Simulation summary

| crystal | space group | theory | crystallographic density D_x [g/cm³] | ⟨d_NN⟩ [angstrom] | cell parameter a [angstrom] | c-axis lattice parameter [angstrom] | Cu-site bond length averaged over the 4 nearest neighbours [angstrom] | measured |
|---|---|---|---|---|---|---|---|---|
| CuO | P63mc | r2SCAN | 5.917 | 1.923 | 3.130 | 10.52 | 1.936 | CuO (tenorite, C2/c): density 6.5 g/cm³ |